First-principles data

PBE+D3(BJ) gives MoAsBr [R3m] a computed band gap of 0.41 eV. r2SCAN meta-GGA gives a neutral Te vacancy (V_Te) (site 2 of 6) in a sheet of ScBiSb2Te6 (supercell size: 20 atoms) a computed largest energy gap near the Fermi level of 0.427 eV and a computed E_LUMO − E_HOMO of 0.427 eV. DFT (PBEsol) predicts that Li2Pt(11-20) [P6/mmm] (thickness t = 12.5 Å) has an average distance from each atom to its closest neighbor of 2.453 Å, a z_max − z_min of the slab's atomic positions of 10.54 Å and a closest atom–atom distance of 2.350 Å. DFT-LDA gives NiAs-type NiBi(10-10) (thickness t = 14.2 Å) (remark: doubtful: the k-mesh, or the interpolation on it, may be too coarse) an electronic density of states near the Fermi level (within about 0.2 eV) of 0.738 states/eV per atom.